First-principles data

Ca2ZrPd9 in P4/mmm | r2SCAN | D(E) averaged from about 0.4 eV below to about 0.4 eV above EF 0.586 states/eV per atom
PdRuZr2 in P4/mmm, neutral ruthenium vacancy (V_Ru), 32-atom supercell | r2SCAN | D(E) averaged from about 0.4 eV below to about 0.4 eV above EF 0.816 states/eV per atom
Ni2PtFe6 in C2/m | PBEsol | D(E) averaged from about 0.4 eV below to about 0.4 eV above EF 1.044 states/eV per atom | spin polarization ratio near the Fermi energy -16.92 % | maximum site-projected spin moment 2.611 μB
Ni3Co5Fe2 in P3m1, platinum-on-cobalt substitution (Pt_Co) (site 5 of 5), x_Pt = 20% | vdW-DF-C09 | D(E) averaged from about 0.4 eV below to about 0.4 eV above EF 1.431 states/eV per atom | spin polarization ratio near the Fermi energy -37.81 % | net spin magnetisation per cell 13.36 μB | maximum site-projected spin moment 2.438 μB
Nb2Mn3Al in P63/mmc, Zr substituting for Nb, 1 in 12 | PBEsol | D(E) averaged from about 0.4 eV below to about 0.4 eV above EF 1.175 states/eV per atom | spin polarization ratio near the Fermi energy 35.42 % | net spin magnetisation per cell 9.18 μB | maximum site-projected spin moment 0.770 μB
Bi3Sr7O2 in I4/mmm, neutral oxygen vacancy (V_O), 24-atom supercell | r2SCAN | D(E) averaged from about 0.4 eV below to about 0.4 eV above EF 0.511 states/eV per atom
ordered Hf0.75Zr0.25N in R3m, neutral nitrogen vacancy (V_N) (site 3 of 4), 32-atom supercell | PBEsol | D(E) averaged from about 0.4 eV below to about 0.4 eV above EF 0.369 states/eV per atom
SnIn2AgAu2 in P-4m2 | HSE06 | D(E) averaged from about 0.4 eV below to about 0.4 eV above EF 0.316 states/eV per atom
CdNa6Ge2 in C2/m, neutral germanium vacancy (V_Ge), 36-atom supercell | AM05 | D(E) averaged from about 0.4 eV below to about 0.4 eV above EF 0.271 states/eV per atom
ZrNi2Si3 in C2/m, Sb substituting for Si (5-fold site), 1 in 24 | LDA | D(E) averaged from about 0.4 eV below to about 0.4 eV above EF 0.378 states/eV per atom
Sc5Sb4Bi in Immm, neutral scandium self-interstitial (Sc_i), 30-atom supercell | rMS-RPBEl | D(E) averaged from about 0.4 eV below to about 0.4 eV above EF 0.375 states/eV per atom
PdSr3 in Cmcm, barium-on-strontium substitution (Ba_Sr) (14-fold site), substituted fraction x = 1/18 | HSE06 | D(E) averaged from about 0.4 eV below to about 0.4 eV above EF 0.601 states/eV per atom
Co3MoSi4 in R3 | r2SCAN+SOC | D(E) averaged from about 0.4 eV below to about 0.4 eV above EF 0.687 states/eV per atom
delta-molybdenum mononitride in P63mc | r2SCAN-L | D(E) averaged from about 0.4 eV below to about 0.4 eV above EF 0.401 states/eV per atom
MoWCr2N4 in P3m1 | LDA | D(E) averaged from about 0.4 eV below to about 0.4 eV above EF 0.598 states/eV per atom
Pd6ScMg in P4/mmm | PBEsol | D(E) averaged from about 0.4 eV below to about 0.4 eV above EF 0.820 states/eV per atom
AlAu5Mn in P4/mmm | BEEF-vdW | D(E) averaged from about 0.4 eV below to about 0.4 eV above EF 0.379 states/eV per atom | maximum site-projected spin moment 4.170 μB
V5Ba5O14 in P-3m1, arsenic-on-oxygen substitution (As_O) (2-fold site), substituted fraction x = 1/14 | r2SCAN+D3(BJ)-ATM (remark: doubtful: the run may have ended in a false, metastable or unconverged electronic or spin state) | D(E) averaged from about 0.4 eV below to about 0.4 eV above EF 0.228 states/eV per atom | spin polarization ratio near the Fermi energy 97.39 %
HfTa2Pt2S10 in P-1 | HSE06+D3(BJ) | D(E) averaged from about 0.4 eV below to about 0.4 eV above EF 0.234 states/eV per atom
Pd9TaY2 in P4/mmm, neutral yttrium-on-palladium antisite (Y_Pd) (site 4 of 4), 24-atom supercell | HSE06 | D(E) averaged from about 0.4 eV below to about 0.4 eV above EF 0.320 states/eV per atom
GaTaSc in P4/nmm, silicon-on-gallium substitution (Si_Ga), substituted fraction x = 1/8 | HSEsol | D(E) averaged from about 0.4 eV below to about 0.4 eV above EF 0.398 states/eV per atom
Sn2Si7C3 in Cm | r2SCAN | D(E) averaged from about 0.4 eV below to about 0.4 eV above EF 0.153 states/eV per atom
Ca2GdO3 in C2/m, Ta substituting for Ca, 1 in 8 | PBEsol | D(E) averaged from about 0.4 eV below to about 0.4 eV above EF 0.357 states/eV per atom | spin polarization ratio near the Fermi energy -7.88 % | net spin magnetisation per cell 0.311 μB | maximum site-projected spin moment 6.843 μB
Nb3Mo3PtAl in R3, Hg substituting for Al, 1 in 4 | r2SCAN | D(E) averaged from about 0.4 eV below to about 0.4 eV above EF 0.995 states/eV per atom